RPBE on r2SCAN geometries predicts that La solute in Mo₂C (Pbcn) (rich limits set by the pure elements or spontaneous vacancies, ignoring other compounds) (remark: the same calculation in r2SCAN missed its lab check) has an equilibrium activation energy Q for diffusion via Mo vacancies in the Mo-rich limit, measured from its lowest-energy site of 4.30 eV and a Q (V_Mo mechanism, equilibrium, C-rich, from the most stable site) of 4.02 eV.